DFT results

formula; symmetry; method; result
Y2MnNi2; Immm; r2SCAN; "Ni-site Vzz 2.73 ×10²¹ V/m²; Ni-site field-gradient asymmetry parameter 0.07; magnitude of CQ(Ni) 10.7 MHz; highest nuclear quadrupole resonance frequency of nickel 5.35 MHz"
MnOSe; Pnma; r2SCAN+rVV10; net magnetic moment μ 0.00 μB per atom
Cr3Si-type V₃As; -; r2SCAN; bulk modulus 208 GPa
MgMnSe₂; Pna2₁; r2SCAN+rVV10; formation energy -1.17 eV/atom
Li2BaMnV2O8; P-3; HSE06; computed min. direct gap 3.73 eV
Ba₈RhPtAg₂; P2/m; r2SCAN; "Rh-site Vzz -3.25 ×10²¹ V/m²; Rh-site field-gradient asymmetry parameter 0.38; Ag-site Vzz 2.74 ×10²¹ V/m²; Ag-site field-gradient asymmetry parameter 0.59"
LaCuHf₂N₄; Cmcm; r2SCAN; bulk modulus 204 GPa
CrMnFeGa; F4̄3m; r2SCAN; "ε2^inter(3 eV) 19; ε2^inter(5 eV) 7.8"